At the DFT-PBEsol level, Cd at the Σ5 (210)[001] symmetric tilt grain boundary in fcc Al (one solute atom per 0.89 nm²) (remark: the same calculation in r2SCAN missed its lab check) shows a min E_seg vs. substitutional solute in bulk Al (E_seg < 0: segregation favored) of -0.38 eV.